First-principles data

Hf1 O2 (space group Pca2_1), substitutional F impurity at the O site neighboring a substitutional F impurity at the O site, charge +1, spin 1/2, on the O site with 3 Hf at a mean 2.10 Å and the O site with 3 Hf at a mean 2.10 Å, about C1 symmetry, nucleus: Hf with 5 O at 2.05 to 2.31 Å and 2 F at 2.17 to 2.31 Å, with the most spin by PBEsol on HSE06 geometries (remark: this charge is never the stable one; the electron may be partly the host's own) -> Voronoi spin population of the atom 0.235 electrons
4H-SiC (space group P63mc), Be on Si's site next to vanadium (V, which isn't a vacancy) on Si's site, 4H polytype, charge 0, spin 1/2, on the hexagonal site of Si and the quasi-cubic site of Si, about C1 symmetry, nucleus: V with 4 C at 1.85 to 1.97 Å, part of the defect, 4.45 Å from the atom with the most spin by PBEsol on HSE06 geometries -> Voronoi spin population of the atom 0.012 electrons
ordered Hf0.5Zr0.5O2 (space group Pc), substitutional La impurity at the Zr site neighboring a substitutional W impurity at the Hf site, polar orthorhombic phase, Hf and Zr in alternate (001) planes, charge -2, spin 3/2, about C1 symmetry, nucleus: Zr with 7 O at 2.05 to 2.22 Å, 3.48 Å from the atom with the most spin by PBEsol on HSE06 geometries -> Voronoi spin population of the atom 0.017 electrons
As1 Ga1, Ga-on-As antisite neighboring a substitutional S impurity at the As site, charge 0, spin 1/2, about C1 symmetry, nucleus: As with 4 Ga at 2.45 to 2.51 Å, 3.95 Å from the atom with the most spin by r2SCAN on HSE06 geometries (remark: sensitive to the k-mesh) -> Voronoi spin population of the atom 0.061 electrons
Si, substitutional Ga impurity neighboring a substitutional Pt impurity, charge 0, spin 1/2, about Cs symmetry, nucleus: Si with 4 Si at 2.35 to 2.36 Å, 5.99 Å from the atom with the most spin, mean of 2 alike by PBEsol on HSE06 geometries -> Voronoi spin population of the atom 0.019 electrons